Computed values

transition-state theory on r2SCAN+rVV10 gives acetic acid adsorbed on amorphous Si3N4 with 4.3 NH2 and 4.3 NH per nm² (1.16 nm² cell) (remark: not checked against measurements; one patch of a glass that a learned potential made; the slab has a lower form) an Arrhenius activation energy for molecular desorption (250 °C) of 0.95 eV, a log10 of the prefactor of molecular desorption in s⁻¹ at 250 °C of 18.2, a common logarithm of k_des in s⁻¹ for the molecularly adsorbed species leaving intact at 150 °C of 6.9, a common logarithm of k_des in s⁻¹ for the molecularly adsorbed species leaving intact at 250 °C of 9.0, a common logarithm of k_des in s⁻¹ for the molecularly adsorbed species leaving intact at 350 °C of 10.5 and a common logarithm of k_des in s⁻¹ for the molecularly adsorbed species leaving intact at 450 °C of 11.5.

transition-state theory on optB88-vdW//r2SCAN+rVV10 predicts that bis(2,4-dimethylpentadienyl)ruthenium adsorbed on methylated amorphous SiO2 (a model of SiOCH), with 2.8 Si-CH3 and 1.4 OH per nm² (1.45 nm² cell) (remark: not checked against measurements; one patch of a glass that a learned potential made; the slab may have a lower form) has an Arrhenius activation energy for molecular desorption (250 °C) of 1.02 eV, a common logarithm of k_des in s⁻¹ for the molecularly adsorbed species leaving intact at 150 °C of 5.9, a common logarithm of k_des in s⁻¹ for the molecularly adsorbed species leaving intact at 250 °C of 8.2, a common logarithm of k_des in s⁻¹ for the molecularly adsorbed species leaving intact at 350 °C of 9.8 and a common logarithm of k_des in s⁻¹ for the molecularly adsorbed species leaving intact at 450 °C of 10.9.

transition-state theory on r2SCAN+rVV10 gives methoxo(methyl)bis(methylcyclopentadienyl)hafnium adsorbed on a full inhibitor layer of pyridine (bound by pyridine → pyridine*; 2.5 per nm²), less one molecule per cell, on bare (0001) face of ruthenium (A = 1.57 nm² per cell) (remark: not checked against measurements; with estimated vibrations) an Arrhenius activation energy for molecular desorption (250 °C) of 1.66 eV, a log10 of the prefactor of molecular desorption in s⁻¹ at 250 °C of 21.4, a common logarithm of k_des in s⁻¹ for the molecularly adsorbed species leaving intact at 150 °C of 1.6, a common logarithm of k_des in s⁻¹ for the molecularly adsorbed species leaving intact at 250 °C of 5.4 and a common logarithm of k_des in s⁻¹ for the molecularly adsorbed species leaving intact at 350 °C of 7.9.